Simulation summary

orthorhombic carbon ditelluride (space group No. 60) by HSE06+D3(BJ) → computed smallest direct gap 1.430 eV
NaCuIn2Se4 (space group I-42m) by HSE06 → computed smallest direct gap 1.077 eV
NaLiZnSe2 (space group P3m1) by HSE06 → computed smallest direct gap 2.210 eV, hole mass (harmonic mean over directions) 0.560 m_e
monoclinic perchloronaphthalene (space group No. 14) by HSE06+D3 → computed smallest direct gap 3.080 eV
HPC-bismuth sesquioxide by TM → computed smallest direct gap 1.694 eV [experiment: Bi2O3 (β, tetragonal, P-421c): band gap 2.58 eV]
rhombohedral lithium bismuthate (space group No. 161) by GW (G0W0@PBE) → computed smallest direct gap 1.760 eV [experiment: LiBiO3 (Pccn): optical gap 1.7 eV (diffuse reflectance)]
Ba3SrPd4Te4 (space group C2), +0.75% biaxial strain in the (010) plane by revM11 → computed smallest direct gap 4.936 eV
hexagonal CaLiAs (space group No. 187) by HSE12s → computed smallest direct gap 1.804 eV
trigonal Zr5SSe9 (space group No. 156), (0001)-plane biaxial strain: -2% by optB88-vdW (remark: doubtful: the gap is so narrow that the bands may be crossed or inverted) → computed smallest direct gap 0.811 eV
orthorhombic Na2ZnBr4 (space group No. 65) by PBEsol → computed smallest direct gap 3.234 eV
trigonal LaYCN2O2 (space group No. 156) by DD-r²SCANH → computed smallest direct gap 5.943 eV
cubic MgZnCo4S8 (space group No. 216), (111)-plane biaxial strain: -1% by GLLB-SC → computed smallest direct gap 1.499 eV